First-principles data

Crystal  Space group  System  Theory  Average displacement of first-nearest-neighbor atoms away from the defect site [Å]  max. displacement of host atoms [Å]
ordered PtS0.8Se1.2  P-3m1, trigonal  neutral Se antisite on the Pt site (site 1 of 3), 45 atoms/cell  r2SCAN+D3(BJ)  0.123  0.148
SnAg4La  F-43m, cubic  neutral La vacancy, 24 atoms/cell  r²SCAN  -0.085  0.176